Computed values

Calculations on a surface Ga atom (bonded to 4 O, and to N of the adsorbate; 0.7 Å below the adsorbate-free surface's top heavy atom) beside intact adsorbed HfCp(NMe2)3 on amorphous InGaZnO4 surface at a coverage of 6.9 OH per nm² (0.86 nm⁻² coverage) with r2SCAN on r2SCAN+rVV10 geometries (remark: one small patch, and a learned potential made the glass; the surface is metastable, as it has a lower form) yield a ground-state Bader charge of Ga of 1.89 e and a net Bader charge of the core-ionized gallium atom, core-hole charge included of 2.26 e.
With r²SCAN, we obtain for the F_i–H_i pair in gallium nitride (charge 0, atom: Ga with 3 N at 1.91 to 1.93 Å and 1 F at 1.94 Å, 1.9 Å from the defect) a ground-state Bader charge of Ga of 1.64 e and a Bader charge difference Δq of Ga (defective minus pristine crystal) of 0.03 e.
Calculations on the B_Ga–V_As pair in gallium arsenide (defect charge of +1) with r²SCAN (remark: the vacancy's electrons may be shared out unevenly) yield a mean Bader charge on 3 Ga atoms at 4.8 Å from the defect centre of 0.66 e.
Calculations on Sn on Ga's site in beta-Ga2O3 (C2/m) (charge +1, on the Ga site with 6 O at 1.94 to 2.07 Å, atom: Ga with 6 O at 1.92 to 2.13 Å, 3.1 Å from the defect) with r²SCAN yield a ground-state Bader charge of Ga of 2.00 e and a Bader charge difference Δq of Ga (defective minus pristine crystal) of 0.00 e.